DFT results

Task: estimate the rev-vdW-DF2 result for a freestanding sheet of chromium(III) oxychloride (CrOCl) (space group Pmmn, no. 59) (layer count 1).
Answer: EA 5.2 eV

Q: What does hybrid DFT (HSE06) give for Pb2HfRuO6(100) surface (space group I4/m, no. 87) (8.5 Å slab)?
A: The computed energy band gap is 1.6 eV.

Task: estimate the r2SCAN+D3(BJ) result for RbLuO2(11-20) surface (space group P6_3/mmc, no. 194) (5.1 Å slab).
Answer: γ_surf 1.4 J m⁻²

Q: What does r2SCAN+rVV10 give for Ru substituting for Al in 2H-CuAlO2 (space group P63/mmc) (5.56% Ru)?
A: The net spin magnetic moment per cell is 1 μ_B and the maximum site-projected spin moment is 0.686 μ_B.

Task: estimate the hybrid DFT (HSE06) result for the (010) surface of AlNbO4 (space group C2/c) (5.0 Å film).
Answer: ionisation energy 7.8 eV

Task: estimate the hybrid DFT (HSE06) result for Sr_Rb (7-fold site) in Rb2LiAsO4 (space group P2_1, no. 4) (substituted fraction x = 1/8) (remark: doubtful: two programs disagree under PBEsol).
Answer: substitution energy 0.1 eV

Task: estimate the DFT (LDA) result for the (10-10) surface of wurtzite LiBr (space group P63mc) (10.7 Å film).
Answer: ionisation energy 7.5 eV

Q: What does DFT (PBEsol) give for Ta23TiAl6C18 (space group P31m, no. 157)?
A: The near-Fermi-level density of states (DOS, window half-width ≈ 0.4 eV) is 0.293 states/eV per atom.